At the Meep, on r2SCAN with the gap of HSE06 level, Na3Li9Ag6BiSb5 (P-4m2, No. 115) shows a polarization extinction ratio (PER) of the wire grid at 365 nm of 59.0 dB and a WGP transmittance at 365 nm of 59 %.
At the Meep, on r2SCAN with the gap of HSE06 level, Sc3TiRh4SbTe3 (P-42m, No. 111) (gap: HSE06, wavelength: 365, period: 100, width: 30, height: 150) shows a polarization extinction ratio (PER) of the wire grid at 365 nm of 46.6 dB and a WGP transmittance at 365 nm of 61 %.
At the Meep, on r2SCAN level, ScTiRuIr (F-43m) shows a polarization extinction ratio (PER) of the wire grid at 365 nm of 44.2 dB and a WGP transmittance at 365 nm of 62 %.
At the an index that was given by hand level, TaIrGe (F-43m, No. 216) (gap: HSE06, wavelength: 365, period: 100, width: 30, height: 150) (remark: with an index that was given by hand) shows a polarization extinction ratio (PER) of the wire grid at 365 nm of 50.9 dB, a WGP transmittance at 365 nm of 57 %, an optical constant n of the film at a wavelength of 365 nm of 4.22 and a 365 nm k value of the film of 2.97.
According to Meep, on r2SCAN, ScIr3H (Pm-3m) (gap: HSE06, wavelength: 365, period: 100, width: 30, height: 150) has a polarization extinction ratio (PER) of the wire grid at 365 nm of 46.3 dB and a WGP transmittance at 365 nm of 60 %.
At the Meep, on r2SCAN with the gap of HSE06 level, NiB12 (R-3m, No. 166) shows a polarization extinction ratio (PER) of the wire grid at 365 nm of 16.9 dB and a WGP transmittance at 365 nm of 73 %.
According to Meep, on r2SCAN, NiAu6 (R-3m, No. 166) has a polarization extinction ratio (PER) of the wire grid at 365 nm of 17.0 dB and a WGP transmittance at 365 nm of 61 %.
According to Meep, on r2SCAN with the gap of HSE06, RhVO4 (Pnc2) (gap: HSE06, wavelength: 365, period: 100, width: 30, height: 150) has a polarization extinction ratio (PER) of the wire grid at 365 nm of 22.7 dB and a WGP transmittance at 365 nm of 67 %.
According to Meep, on r2SCAN, Ta8WRe3Au12 (P4/mmm) has a polarization extinction ratio (PER) of the wire grid at 365 nm of 44.0 dB and a WGP transmittance at 365 nm of 62 %.
According to Meep, on PBEsol with the gap of HSE06, Zr2Ir2GeTe (P-4m2, No. 115) (gap: HSE06, wavelength: 365, period: 100, width: 30, height: 150) has a polarization extinction ratio (PER) of the wire grid at 365 nm of 47.4 dB and a WGP transmittance at 365 nm of 48 %.
At the Meep, on r2SCAN+D4 with the gap of HSE06 level, CdSb2Se2S2 (R-3m) shows a polarization extinction ratio (PER) of the wire grid at 365 nm of 52.5 dB and a WGP transmittance at 365 nm of 58 %.
At the Meep, on r2SCAN level, Ta2WSi6 (C222, No. 21) shows a polarization extinction ratio (PER) of the wire grid at 365 nm of 58.2 dB and a WGP transmittance at 365 nm of 58 %.